Simulation summary

DFT (r2SCAN) gives ScRu<sub>4</sub>Ge<sub>3</sub> (scandium ruthenium germanide) (I4/mmm) an average Bader charge of Sc of 1.50 e, an average Bader charge of Ru of -0.57 e and an average Bader charge of Ge of 0.26 e. r²SCAN+U gives Mn<sub>2</sub>TiF<sub>8</sub> (manganese titanium fluoride) (C2/m) an average Bader charge of Mn of 1.69 e, an average Bader charge of Ti of 2.60 e and an average Bader charge of F of -0.75 e. DFT (r2SCAN) gives Sc<sub>5</sub>Sn<sub>3</sub>P (scandium tin phosphide) (P6<sub>3</sub>/mcm) an average Bader charge of Sc of 1.47 e, an average Bader charge of Sn of -1.87 e and an average Bader charge of P of -1.75 e. DFT (r2SCAN) predicts that the Ni-Zn-Ga compound Ni<sub>3</sub>ZnGa<sub>3</sub> (R-3m) has an average Bader charge of Ni of -0.36 e, an average Bader charge of Zn of 0.27 e and an average Bader charge of Ga of 0.27 e. DFT (r2SCAN) gives Zr2Pd4Cu3 (C2/m) an average Bader charge of Zr of 1.72 e, an average Bader charge of Pd of -0.72 e and an average Bader charge of Cu of -0.19 e. r²SCAN+U gives cubic copper oxyselenite an average Bader charge of Cu of 1.23 e, an average Bader charge of Se of 2.09 e and an average Bader charge of O of -1.14 e. DFT (r2SCAN) predicts that Mg<sub>2</sub>CdAs<sub>2</sub> (magnesium cadmium arsenide) (P3m1) has an average Bader charge of Mg of 1.63 e, an average Bader charge of Cd of 0.36 e and an average Bader charge of As of -1.81 e. DFT (r2SCAN) gives Sc3RhInAl2Ge2 (Amm2) an average Bader charge of Sc of 1.52 e, an average Bader charge of Rh of -3.04 e, an average Bader charge of In of -0.19 e, an average Bader charge of Al of 1.47 e and an average Bader charge of Ge of -2.13 e. DFT (r2SCAN) gives MnCuSb<sub>2</sub> (manganese copper antimonide) (P-3m1) an average Bader charge of Mn of 0.59 e, an average Bader charge of Cu of -0.01 e and an average Bader charge of Sb of -0.29 e. DFT (r2SCAN) gives the Eu-Cu-Ga compound EuCu<sub>4</sub>Ga (Cmmm) an average Bader charge of Eu of 1.32 e, an average Bader charge of Cu of -0.30 e and an average Bader charge of Ga of -0.14 e. DFT (r2SCAN) gives the Sr-Cu-Zn compound Sr<sub>3</sub>Cu<sub>4</sub>Zn<sub>7</sub> (C2/m) an average Bader charge of Sr of 1.34 e, an average Bader charge of Cu of -0.52 e and an average Bader charge of Zn of -0.27 e. DFT (r2SCAN) predicts that the Mg-Au-Zn compound Mg<sub>8</sub>AuZn<sub>2</sub> (C2/m) has an average Bader charge of Mg of 1.38 e, an average Bader charge of Au of -4.05 e and an average Bader charge of Zn of -3.50 e. DFT (r2SCAN) predicts that SrIrIn3Ga (Pmma) has an average Bader charge of Sr of 1.34 e, an average Bader charge of Ir of -1.43 e, an average Bader charge of In of 0.08 e and an average Bader charge of Ga of -0.15 e. DFT (r2SCAN) predicts that Ce<sub>5</sub>YN<sub>6</sub> (cerium yttrium nitride) (C2/m) has an average Bader charge of Ce of 1.77 e, an average Bader charge of Y of 1.91 e and an average Bader charge of N of -1.79 e. r²SCAN+rVV10 predicts that AsCa<sub>2</sub>Cl<sub>3</sub>Yb (P4/mmm) has an average Bader charge of Ca of 1.50 e, an average Bader charge of Yb of 1.52 e, an average Bader charge of As of -1.97 e and an average Bader charge of Cl of -0.85 e. r²SCAN+rVV10 gives Na<sub>2</sub>Ba<sub>3</sub>PaS<sub>6</sub> (sodium barium protactinium sulfide) (C2/m) an average Bader charge of Na of 0.87 e, an average Bader charge of Ba of 1.44 e, an average Bader charge of Pa of 2.26 e and an average Bader charge of S of -1.39 e. DFT (r2SCAN) predicts that As<sub>4</sub>Ba<sub>3</sub>In<sub>2</sub>O<sub>16</sub> (P2<sub>1</sub>/c) has an average Bader charge of Ba of 1.68 e, an average Bader charge of In of 2.07 e, an average Bader charge of As of 2.80 e and an average Bader charge of O of -1.28 e. DFT (r2SCAN) gives Sc<sub>2</sub>AlB<sub>6</sub> (scandium aluminum boride) (P6/mmm) an average Bader charge of Sc of 1.56 e, an average Bader charge of Al of 2.26 e and an average Bader charge of B of -0.90 e. DFT (r2SCAN) predicts that Ti<sub>5</sub>Ni<sub>2</sub>Ge (titanium nickel germanide) (I4/mcm) has an average Bader charge of Ti of 1.07 e, an average Bader charge of Ni of -1.62 e and an average Bader charge of Ge of -2.10 e. DFT (r2SCAN) gives Ba<sub>2</sub>ZnAl<sub>4</sub>Ge<sub>3</sub> (barium zinc aluminum germanide) (P-4m2) an average Bader charge of Ba of 1.20 e, an average Bader charge of Zn of -0.85 e, an average Bader charge of Al of 1.03 e and an average Bader charge of Ge of -1.88 e. r²SCAN+U predicts that Ba<sub>2</sub>CeNpO<sub>6</sub> (barium cerium neptunium oxide) (Fm-3m) has an average Bader charge of Ba of 1.60 e, an average Bader charge of Ce of 2.34 e, an average Bader charge of Np of 2.46 e and an average Bader charge of O of -1.33 e. r²SCAN+U predicts that CuMoF<sub>6</sub> (copper molybdenum fluoride) (P-1) has an average Bader charge of Cu of 1.45 e, an average Bader charge of Mo of 2.67 e and an average Bader charge of F of -0.69 e. DFT (r2SCAN) gives LiAu2 (Cmcm) an average Bader charge of Li of 0.88 e and an average Bader charge of Au of -0.44 e. r²SCAN+rVV10 gives BaAsS3 (P21/c) an average Bader charge of Ba of 1.54 e, an average Bader charge of As of 0.92 e and an average Bader charge of S of -0.82 e. DFT (r2SCAN) gives PdAg8 (I4/mmm) an average Bader charge of Pd of -0.23 e and an average Bader charge of Ag of 0.03 e. r²SCAN+U predicts that CaEuFeO<sub>6</sub>Sb (Pm) has an average Bader charge of Ca of 1.62 e, an average Bader charge of Eu of 1.87 e, an average Bader charge of Fe of 1.76 e, an average Bader charge of Sb of 3.03 e and an average Bader charge of O of -1.38 e. DFT (r2SCAN) predicts that MgGa2 (Pbam) has an average Bader charge of Mg of 1.57 e and an average Bader charge of Ga of -0.78 e. DFT (r2SCAN) gives the La-Mg-Pt-Al compound LaMg<sub>2</sub>Pt<sub>4</sub>Al (R-3m) an average Bader charge of La of 1.64 e, an average Bader charge of Mg of 1.60 e, an average Bader charge of Pt of -1.74 e and an average Bader charge of Al of 2.12 e. DFT (r2SCAN) predicts that TiP-type hafnium phosphide (P6<sub>3</sub>/mmc) has an average Bader charge of Hf of 1.76 e and an average Bader charge of P of -1.76 e. DFT (r2SCAN) gives Sr<sub>4</sub>ZnSi<sub>3</sub> (strontium zinc silicide) (Pmm2) an average Bader charge of Sr of 1.30 e, an average Bader charge of Zn of -0.99 e and an average Bader charge of Si of -1.40 e. r²SCAN+rVV10 gives C<sub>16</sub>H<sub>17</sub>BrN<sub>2</sub>O<sub>4</sub> (P-1) an average Bader charge of C of 0.39 e, an average Bader charge of H of 0.06 e, an average Bader charge of O of -1.17 e, an average Bader charge of N of -1.28 e and an average Bader charge of Br of -0.16 e. r²SCAN+rVV10 predicts that CsCl-type cerium monotelluride has an average Bader charge of Ce of 1.25 e and an average Bader charge of Te of -1.25 e.